AlFe2Zr2 (space group Immm) | r²SCAN | lattice constant a: 4.079 Å | lattice constant b: 5.157 Å | lattice constant c: 7.658 Å | density: 6.620 g/cm³ | mean distance to the nearest neighbour: 2.425 Å | shortest distance from Al to its first shell of neighbours: 2.547 Å
Cl (space group P2_1/c) | rVV10 (remark: doubtful) | lattice constant a: 3.889 Å
InLi5O4 (space group P2/m) | r²SCAN | lattice constant a: 5.212 Å | lattice constant b: 3.230 Å | lattice constant c: 5.413 Å | density: 3.892 g/cm³ | mean distance to the nearest neighbour: 1.944 Å | β of the conventional cell: 92.03 °
Cu5Sc (space group P6/mmm) | r²SCAN | lattice constant a: 4.843 Å | lattice constant c: 4.039 Å | density: 7.341 g/cm³ | mean distance to the nearest neighbour: 2.495 Å
Mo3CrZrHf (space group R3m) | r²SCAN | lattice constant a: 5.314 Å | lattice constant c: 12.72 Å | density: 9.762 g/cm³ | mean distance to the nearest neighbour: 2.762 Å
2H-CuGaO2 (space group P63/mmc) | r²SCAN | lattice constant a: 2.973 Å | lattice constant c: 11.46 Å | density: 6.254 g/cm³ | mean distance to the nearest neighbour: 1.890 Å; vs measured: CuGaO2 (R-3m): density 6.034 g/cm³ (X-ray)
Zn2Ag2Y (space group I4/mmm), +2.4% biaxial strain in the (110) plane | r²SCAN | lattice constant a: 4.114 Å | lattice constant c: 11.69 Å | density: 7.314 g/cm³ | mean distance to the nearest neighbour: 2.675 Å | shortest distance from Ag to its first shell of neighbours: 2.659 Å | longest distance from Ag to its first shell of neighbours: 2.968 Å
Al2BAs3 (space group I-4m2), +1.5% biaxial strain in the (001) plane | r²SCAN | lattice constant a: 3.833 Å | lattice constant c: 16.41 Å | density: 3.990 g/cm³ | mean distance to the nearest neighbour: 2.322 Å | shortest distance from As to its first shell of neighbours: 2.226 Å | longest distance from As to its first shell of neighbours: 2.430 Å
SnInAg10 (space group C2/m), +1.5% biaxial strain in the (001) plane | r²SCAN | lattice constant a: 8.622 Å | lattice constant b: 8.606 Å | lattice constant c: 6.270 Å | density: 9.973 g/cm³ | mean distance to the nearest neighbour: 2.889 Å | shortest distance from Sn to its first shell of neighbours: 2.926 Å
1T-SiTe2 (space group P-3m1) | r2SCAN+rVV10 | lattice constant a: 3.784 Å | lattice constant c: 6.759 Å | density: 5.612 g/cm³ | mean distance to the nearest neighbour: 2.714 Å; vs measured: SiTe2 (CdI2 type, P-3m1): density 4.39 g/cm³ (pycnometry)
Al2CuTi (space group P4/mmm) | r²SCAN | lattice constant a: 3.923 Å | lattice constant c: 3.753 Å | density: 4.753 g/cm³ | mean distance to the nearest neighbour: 2.715 Å
HfNb2N (space group P4/nmm) | r²SCAN | lattice constant a: 3.276 Å | lattice constant c: 11.24 Å | density: 10.41 g/cm³ | mean distance to the nearest neighbour: 2.329 Å
AlB2-type ScB2 | r²SCAN | lattice constant a: 3.146 Å | lattice constant c: 3.535 Å | density: 3.649 g/cm³ | mean distance to the nearest neighbour: 2.056 Å | mean distance from Sc to its 12 nearest neighbours: 2.534 Å; vs measured: a = 3.148 Å (AlB2 type, X-ray powder diffraction), density 3.642 g/cm³ (AlB2 type)
TiAg2BeSe4 (space group I-4), at 3 GPa | r²SCAN | lattice constant a: 5.776 Å | lattice constant c: 10.69 Å | density: 5.479 g/cm³ | mean distance to the nearest neighbour: 2.326 Å | shortest distance from Se to its first shell of neighbours: 2.201 Å | longest distance from Se to its first shell of neighbours: 2.622 Å
Pt2TiSe6 (space group P-3m1), at 2 GPa | r2SCAN+D3(BJ) | lattice constant a: 3.661 Å | lattice constant c: 15.90 Å | density: 8.204 g/cm³ | mean distance to the nearest neighbour: 2.517 Å | shortest distance from Se to its first shell of neighbours: 2.488 Å | longest distance from Se to its first shell of neighbours: 2.569 Å
SnCd4GeO8 (space group C2/m) | HSE | lattice constant a: 11.24 Å | lattice constant b: 6.361 Å | lattice constant c: 6.267 Å | density: 6.851 g/cm³ | mean distance to the nearest neighbour: 2.022 Å | β of the conventional cell: 123.7 °
Pd2CaAsP3 (space group Imm2), +2.4% biaxial strain in the (001) plane | r²SCAN | lattice constant a: 5.586 Å | lattice constant b: 7.235 Å | lattice constant c: 7.098 Å | density: 4.871 g/cm³ | mean distance to the nearest neighbour: 2.394 Å | shortest distance from Pd to its first shell of neighbours: 2.369 Å
Fe2CrCSn (space group P4/mmm) | r²SCAN | lattice constant a: 3.906 Å | lattice constant c: 4.061 Å | density: 7.891 g/cm³ | mean distance to the nearest neighbour: 2.130 Å | shortest distance from Fe to its first shell of neighbours: 1.953 Å | longest distance from Fe to its first shell of neighbours: 1.953 Å
VSeBr (space group P2_1/m) | HSE06+D3 | lattice constant a: 6.329 Å | lattice constant b: 3.638 Å | lattice constant c: 6.134 Å | density: 4.934 g/cm³ | mean distance to the nearest neighbour: 2.480 Å | β of the conventional cell: 89.93 °
CaBi2ZrO6 (space group R3), at 4.5 GPa | r²SCAN | lattice constant a: 5.872 Å | lattice constant c: 14.40 Å | density: 7.476 g/cm³ | mean distance to the nearest neighbour: 2.154 Å | shortest distance from Zr to its first shell of neighbours: 2.041 Å | longest distance from Zr to its first shell of neighbours: 2.177 Å
AtCl3 (space group Cmc2_1) | r2SCAN+D3(BJ) | lattice constant a: 6.659 Å | lattice constant b: 9.931 Å | lattice constant c: 7.653 Å | density: 4.152 g/cm³ | mean distance to the nearest neighbour: 2.535 Å | shortest distance from At to its first shell of neighbours: 2.460 Å
Al4SrBa (space group Imm2) | r²SCAN | lattice constant a: 4.886 Å | lattice constant b: 8.191 Å | lattice constant c: 7.876 Å | density: 3.507 g/cm³ | mean distance to the nearest neighbour: 2.964 Å
SnTi2Sr3O9 (space group P-3m1) | r²SCAN | lattice constant a: 5.596 Å | lattice constant c: 6.862 Å | density: 5.544 g/cm³ | mean distance to the nearest neighbour: 2.119 Å | shortest distance from O to its first shell of neighbours: 1.941 Å | longest distance from O to its first shell of neighbours: 2.030 Å
SnZrTiS6 (space group Cm), -0.8% biaxial strain in the (001) plane | r2SCAN+D3(BJ) | lattice constant a: 13.08 Å | lattice constant b: 3.553 Å | lattice constant c: 8.696 Å | density: 3.834 g/cm³ | mean distance to the nearest neighbour: 2.468 Å | shortest distance from Sn to its first shell of neighbours: 2.519 Å